{"compound": "Hf2VN3", "space_group": "P-3m1", "method": "PET-OMAD-S (machine-learned potential)", "remark": "without LO-TO splitting", "highest Γ-point phonon frequency [cm-1]": 577}
{"compound": "B3N2P", "space_group": "I-4m2", "system": "on the lattice of B3N2As", "method": "AM05", "calculated Eg [eV]": 1.3}